First-principles data

* Fe2RuO6 (space group P42/mnm): r2SCAN+U density ρ 5.47 g/cm³, E_hull (compound itself excluded from the hull) 33 meV/atom, electronic density of states at the Fermi level N(E_F) 0.20 per eV per atom
* InVO3 (space group Cc): r2SCAN+U density ρ 6.26 g/cm³, E_hull (compound itself excluded from the hull) 49 meV/atom
* Cu3SiO5 (space group C2): r²SCAN density ρ 4.72 g/cm³, E_hull (compound itself excluded from the hull) 32 meV/atom, E_coh per atom 4.88 eV/atom
* NiBeB (space group Pnma): r²SCAN density ρ 5.63 g/cm³, E_hull (compound itself excluded from the hull) 169 meV/atom, E_coh per atom 5.03 eV/atom, electronic density of states at the Fermi level N(E_F) 0.40 per eV per atom